Calculated properties

Crystal	Space group	Case	Functional	Remark	Calculated band gap [eV]	measured
YbCs2Cl4	I4/mmm, No. 139	-	HSE	-	2.77	-
ordered Mg0.25Hg0.75S0.25Se0.5Te0.25	Cm, No. 8	-2.4% biaxial strain in the (100) plane	PBEsol0	-	1.35	-
ordered In0.6Al0.4P0.6As0.4	Imm2, No. 44	-2% biaxial strain in the (001) plane	r2SCANh	-	1.78	-
Ag4LiF5	I4/m, No. 87	-	r2SCANh	-	1.39	-
ordered W0.5Mo0.5Pt2	P4/mmm, No. 123	+0.8% uniaxial strain along [001]	DFT-LDA	-	0.00	-
BaSb2As2O11	R-3m	-	HSE	doubtful: two programs disagree under PBEsol	3.04	-
Mg2GeO4 (magnesium orthogermanate)	Fd-3m, No. 227	+1.2% uniaxial strain along [001]	HSE	-	5.16	Mg2GeO4 (spinel, Fd-3m): optical gap = 5.1 eV (film, spectroscopic ellipsometry)
TaNi6In	P4/mmm	-	HISS	-	0.00	-